[r²SCAN] tetragonal ZrMn2Ga5 (I4/mmm): mean Bader charge (Zr) = 1.27 e, mean Bader charge (Mn) = 0.31 e, mean Bader charge (Ga) = -0.38 e